Formula  Space group  System  Method  Remark  Result
HfO2  Pca2_1, #29  point defect Al_{i}  HSE06  a lower state may be missing; the host's gap may be too narrow; this method missed its lab check  transition level above valence band (-1/-3) 5.49 eV; transition level below conduction band (-1/-3) 0.60 eV
4H-SiC  P6_3mc, #186  P_{C}-C_{i} pair, on the quasi-cubic site of C, net spin 0 μB at charge +3 and 1 μB at charge +2, in a metastable form at charge +3  r2SCAN  it has rearranged away from the named sites; the pair isn't bound at some charges; one charge would lose its carrier to a band; this method missed its lab check  transition level above valence band (+3/+2) -0.01 eV; transition level below conduction band (+3/+2) 2.62 eV
B-Nb2O5  -  point defect Br_{O}, on the 4e site with 2 Nb neighbours at a mean 1.93 Å  r2SCAN with HSE06 band edges  an unsure finite-size correction; the host's gap is unsure; this method missed its lab check  transition level above valence band (+7/+1) 1.22 eV; transition level below conduction band (+7/+1) 2.84 eV